[HSE06 on r²SCAN+rVV10 geometries] rock salt AlN with Zn on 8.33% of the cation sites and Si on 8.33% of the cation sites, stress-free, one quasi-random Al40Zn4Si4N48 cell (remark: the same calculation in r2SCAN+rVV10 missed its lab check): energy referenced to the wurtzite polymorph = 371.9 meV per formula unit